Calculated properties

formula & symmetry & system & theory & remark & result \\
\hline
solid C22H49N3Si3 (SMILES C[Si](C)(C)N(C(=NC1CCCCC1)N([Si](C)(C)C)[Si](C)(C)C)C1CCCCC1) & - & molecular crystal, space group P-1, 2 formula units per primitive cell & rev-vdW-DF2 & this method missed its lab check on differences between like compounds & change in zero-point vibrational energy (ZPVE) upon sublimation -1.2 kJ/mol \\
Mo(110)/monoclinic HfO$_2$(010)/Mo(110) with an excess of 5.6 O atoms nm⁻² & - & Mo atom (bonded to 13 Mo at 2.55 to 3.23 Å; 2.2 Å into the electrode from the electrode's outer plane) in a stack & DFT (r2SCAN) & one small model of the interface & Bader partial charge q of molybdenum (ground state) 0.04 e \\
gas-phase silylation reaction Al(C$_2$H$_5$)$_3$ + SiH$_4$ → Al(C$_2$H$_5$)$_2$(SiH$_3$) + C$_2$H$_6$ & - & - & ωB97M-V//ωB97X-D3(BJ) & - & κ$_{Eck}$ at 100 °C for the highest-lying TS 4.5; κ$_{Eck}$ at 200 °C for the highest-lying TS 2.3; κ$_{Eck}$ at 300 °C for the highest-lying TS 1.7; κ$_{Eck}$ at 400 °C for the highest-lying TS 1.5 \\
ruthenium monoaluminide (RuAl) & Pm-3m, #221 & freestanding 1.04-nm-thick (100)-oriented thin film, 7 atomic layers, Al-terminated on both sides, ordered H adlayer of 5.6 atoms/nm² on the top surface, T = 300 K, transport along [010], projected onto atomic spheres & DFT (r2SCAN) & - & ballistic conductance fraction on the H adatoms 0.3 %; layer-resolved ballistic conductance fraction (layer 1 from the top, Al plane) 1.2 %; layer-resolved ballistic conductance fraction (layer 2 from the top, Ru plane) 35.3 %; layer-resolved ballistic conductance fraction (layer 3 from the top, Al plane) 1.1 %; layer-resolved ballistic conductance fraction (layer 4 from the top, Ru plane) 42.1 %; layer-resolved ballistic conductance fraction (layer 5 from the top, Al plane) 0.9 % \\
oxygen vacancy near the SiO$_2$/Si(001) interface & - & 1.3 Å into the amorphous SiO2 from interface 1, total charge +1, reaction: Si-H-Si → Si-Si + H on a nearby anion & HISS + transition-state theory with a kT/h prefactor & one path at one site in one model; the products have a lower arrangement; not checked against measurements & log10(k$_{rev}$/s⁻¹) with zero-point energy correction at 125 °C -6.1; log10(k$_{rev}$/s⁻¹) with zero-point energy correction at 400 °C 1.9 \\
otherwise H-passivated GaN(0001) slab in which one Sc replaces the nearest like top-layer atom not bonded to the reactive site & - & reaction NH2* + H* → NH3(g) (recombinative desorption) at two neighbouring top atoms (Ga-NH2 and Ga-H), H on 3 of every 4 surface atoms, 1.05 nm² slab cell & r2SCAN+rVV10 & the surface rearranged as it relaxed & zero-point vibrational energy correction to the barrier height -0.07 eV; difference in zero-point energy between the separated products and the reactant state (products minus reactant) -0.01 eV \\
boron–iridium neutral-atom pair in isolation & - & lowest-lying state found, central collision (b = 0), energy in the centre-of-mass frame & scalar-relativistic Hartree-Fock & not checked against measurements & internuclear separation at closest approach for E = 1000 eV 0.4211 angstrom; internuclear separation at closest approach for E = 3000 eV 0.2755 angstrom \\
gas-phase reaction Y(NEt2)3 + NH3 → Y(NH2)(NEt2)2 + HNEt2 & - & - & ωB97M(2)//PBE0-D3(BJ) & not checked against measurements & enthalpy change of the reaction at 298 K 9.4 kJ/mol \\
Mg-Ti co-doped wurtzite GaN with 16.7% Mg and 16.7% Ti on the cation sites & - & (0001) film, biaxial strain ε = -2%, one Ga$_{32}$Mg$_8$Ti$_8$N$_{48}$ quasirandom cell, no domain walls & DFT-LDA & the same calculation in r2SCAN+rVV10 missed its lab check & piezoelectric strain coefficient d$_{33}$,f of a clamped thin film, normal to the film plane 2.37 pm/V \\
monoclinic P21/c ZrO$_2$ doped with 12.5% Sn on the cation sites & - & zero external stress, random alloy modelled by one Zr$_{28}$Sn$_4$O$_{64}$ SQS & DFT (PBEsol) & - & tr(ε^S)/3 (static, relative) 20.2; ε$_{min}$^S (static, smallest principal value) 16.6; intermediate principal value of the clamped static dielectric tensor 20.9; highest principal static k value at fixed strain 23.0 \\
amorphous Ga-Zn-O with Ga:Zn = 1:5 & - & O atom (bonded to 4 Zn at 1.95 to 2.04 Å), pristine structure from quench run 1 & HSE06 on r2SCAN geometries & such values missed their lab check; a learned potential made the glass & ¹⁷O QCC (C_Q) 1.92 MHz \\
B2 rhodium aluminide & - & (110)-oriented single crystal, current in the (110) plane at 90° to [001], completely diffuse boundary scattering at the surfaces & r2SCAN + a Boltzmann size-effect model & not checked against measurements; its bulk resistivity comes from a calculation that missed its lab check & ρ(295 K) of a square wire, w = h = 5 nm 41.7 micro-ohm cm; ρ(295 K) of a square wire, w = h = 10 nm 23.9 micro-ohm cm; ρ(295 K) of a square wire, w = h = 20 nm 14.4 micro-ohm cm \\
methylated amorphous SiO$_2$ with 2.8 Si-CH$_3$/nm² and 1.4 OH/nm² (model of SiOCH) & - & HfCl4 adsorbed, lateral cell area: 1.45 nm² & r2SCAN+rVV10 & one patch of a glass that a learned potential made; the slab may have a lower form & d(Hf_ads–O_surf), shortest 2.38 angstrom; d(Cl_ads–H_surf), shortest 2.38 angstrom; maximum Hf-Cl bond strain in the molecule on adsorption 6 %; adsorbate net charge from Bader analysis -0.06 e \\
CNH* → CN* + H* on the Al-terminated Al$_3$Ta(110) surface & - & - & harmonic transition-state theory on RPBE//rev-vdW-DF2 & - & log10 k$_{fwd}$ (s⁻¹) at 200 °C 3.2; log10 k$_{fwd}$ (s⁻¹) at 300 °C 4.9; log10 k$_{fwd}$ (s⁻¹) at 400 °C 6.1; log10 of the reverse rate constant in s⁻¹ at 300 °C, per site at unit coverages 4.2 \\
gaseous Sn(vinyl)3⁺ & - & singlet, cation of: trivinyltin & ωB97X-D3(BJ) & - & zero-point vibrational energy (ZPVE) 3.464 eV \\
amorphous In-Zn oxide (In:Zn = 1:5) & - & O atom (bonded to 4 Zn at 1.90 to 2.03 Å), defect-free, quenched sample 1 & r2SCAN with semicore states & such values missed their lab check; a learned potential made the glass & ¹⁷O QCC (C_Q) -1.16 MHz \\
amorphous Ga-Zn-O with Ga:Zn = 5:1 & - & O atom (neighbours Ga at 1.79 Å (which has 3 O), Ga at 1.82 Å (4 O), Zn at 2.08 Å (5 O); 3.11 Å from the defect) at an O vacancy holding one H (charge 0; as H on metal; the missing O was bonded to 2 Ga and 1 Zn; nearest metals Ga at 1.8 Å, Ga at 2.0 Å, Zn at 2.4 Å, Ga at 3.1 Å and Ga at 3.1 Å) & DFT (r2SCAN) & not checked against measurements; a learned potential made the glass; this form is never the stable one in HSE06 & contact hyperfine parameter for O-17 -11.1 MHz; oxygen-17 principal hyperfine parameter A of smallest magnitude 1.4 MHz; principal ¹⁷O HFCC (middle in magnitude) 1.8 MHz; ¹⁷O hyperfine coupling A$_{zz}$ (largest-magnitude principal value) -36.5 MHz \\
amorphous In-Ga-Zn-O (In:Ga:Zn = 4:2:3) & - & H atom (of a hydroxyl; nearest O at 0.971 and 2.35 Å; its O has In at 2.30 Å (which has 6 O), In at 2.33 Å (5 O), In at 2.33 Å (5 O)) at interstitial H (charge -1; as a hydroxyl; nearest metals Zn at 2.5 Å, In at 2.7 Å, In at 2.7 Å, In at 2.9 Å and Ga at 3.1 Å) & HSE06 on r2SCAN geometries & such values missed their lab check, which had only other elements; a learned potential made the glass; it may ionize in a larger cell; metals trap two of the electrons, and in HSE06 such forms are almost never as stable as charge +1 & quadrupolar coupling C_Q(²H) 0.287 MHz; η$_Q$ 0.01 \\
gas-phase dissociation Si(NMe2)2(OMe) → Si(NMe2)(OMe) + NMe2 & - & - & r2SCAN-D4//ωB97X-D3(BJ) & not checked against measurements & bond dissociation energy at 0 K 1.91 eV \\
hydroxyl-covered hexagonal La$_2$O$_3$(0001) (OH coverage 10.0 nm⁻²) & - & HfCl4 adsorbed, lateral cell area: 1.20 nm² & optB88-vdW//r2SCAN+rVV10 & not checked against measurements; includes a rearrangement of the surface; the slab has a lower form; the surface has many forms, and lower ones may exist & adsorption energy of the intact molecule, negative when bound -3.64 eV \\
β-trisilicon tetranitride & - & H in an interstitial position, charge state -1 & DFT (PBEsol) & its small supercell probably lowers the symmetry & on-site spring constant k$_{min}$ of hydrogen in the most compliant direction 6.6 eV/Å²; intermediate principal on-site spring constant k$_{mid}$ of hydrogen 10.5 eV/Å²; largest eigenvalue of the on-site force-constant matrix of H 14.1 eV/Å² \\
dissociation of adsorbed HCOO into adsorbed CO$_2$ and H on Mo(111) & - & - & rev-vdW-DF2 & this method missed its lab check; the path may rise further; only an estimate, as no saddle converged & activation energy (E$_a$) relative to the adsorbed reactant state 0.38 eV \\
otherwise H-covered Ge(001)-2×1 & - & reaction Cl* + H* → HCl(g) (recombinative desorption) with one atom from each of two neighbouring top atoms that aren't dimerised (GeH-Cl and GeH-H), 2.56 nm² cell & rev-vdW-DF2//r2SCAN+rVV10 & r2SCAN+rVV10 missed its lab check on barriers; a lower path may exist & E$_{act}$ 1.69 eV; reverse reaction barrier relative to the adsorbed product state 1.33 eV \\
the gas-phase ion-pair formation e⁻ + AlCl(OEt) → AlCl⁻ + OEt⁺ (rearranged) + e⁻ & - & - & B2GP-PLYP-D3(BJ)//ωB97X-D3(BJ) & not checked against measurements & 0 K thermochemical limit for the reaction 9.07 eV \\
ruthenium thermal ALD on the Ru(10-15) surface by alternating Ru(DMBD)(CO)$_3$ and H$_2$O pulses & - & doses: 10 Pa for 2 s then 100 Pa for 10 s, with 5 s purges, dmbd: 2,3-dimethylbutadiene & a mean-field microkinetic model on r2SCAN+rVV10//rev-vdW-DF2 (worse than guessing on published processes) & this model missed its lab check; every site acts as a step edge in the model; the model has no sink for the precursor's carbon, so any that stays limits growth; no sign that the precursor is stable & maximum deposition temperature within the ALD window, scanned from 50 to 400 °C 400 °C \\
palladium–lead neutral-atom pair in isolation & - & lowest-energy state found, with respect to the isolated atoms & scalar-relativistic LDA & not checked against measurements & E$_{int}$ at R = 0.9 Å 493.6 eV; E$_{int}$ at R = 1 Å 313.3 eV; E$_{int}$ at R = 1.1 Å 202.0 eV \\
I loss from SiCl$_3$I* to give SiCl$_3$* and I* on the Si-terminated (210) facet of HfSi (axis convention b < c < a) & - & - & r2SCAN+rVV10//rev-vdW-DF2 & not checked against measurements; an adsorbate has partly split & reaction energy for separately adsorbed reactants and products -0.97 eV \\
tetragonal SrTiO3 & I4/mcm & Al on Ti's site, charge +1, spin 1, about C1 symmetry, nucleus: Sr with 12 O at 2.66 to 2.86 Å, 2.84 Å from the atom with the most spin & hybrid DFT (HSE06) & some of the distortion may be the host's own; the isotropic part lacks core polarization & ⁸⁷Sr Fermi contact constant a 3.13 MHz; ⁸⁷Sr anisotropic hyperfine coupling b (A∥ = a + 2b) -0.16 MHz \\
gaseous Mg(OAc)2⁻ & - & doublet, anion of: bis(acetato)magnesium & ωB97X-D3(BJ) & the ion is at best metastable & zero-point vibrational energy (ZPVE) 2.790 eV \\
slab model of the orthorhombic Pca21 HfO$_2$ (100) surface (free-standing, 6 cation layers) & - & polar c axis, 1×2 surface cell (51 Å²), unpassivated, 2 Al_Hf + 1 V_O per cell, Al in the subsurface (second) cation layer & LDA on r2SCAN+rVV10 geometries & not checked against measurements; the doped film is only metastable & dopant solution energy with corundum Al2O3 and monoclinic HfO$_2$ as reservoirs 0.834 eV per Al; change in vacuum-level discontinuity on dopant incorporation (surface near the dopants minus remote surface) -0.08 eV \\
monoclinic hafnium dioxide & - & Mo substitutional on Hf, charge -2, spin 1, about C1 symmetry, nucleus: Mo with 6 O at 2.06 to 2.36 Å, part of the defect and with the most spin & r2SCAN on HSE06 geometries & not checked against measurements; this charge is never the stable one; the sign means little, as η is near 1 & molybdenum-95 NQCC 3.71 MHz \\
gaseous Sr(O2CH)2 & - & name: bis(formato)strontium & binary-encounter-Bethe (BEB) theory on Hartree-Fock orbitals with an ωB97M-V threshold & not checked against measurements & σ$_{ion}$ (total, electron impact, 100 eV) 11.6 Å²; σ$_{ion}$ (total, electron impact, 200 eV) 9.89 Å²; σ$_{ion}$ (total, electron impact, 500 eV) 6.13 Å²; σ$_{ion}$ (total, electron impact, 1000 eV) 3.80 Å² \\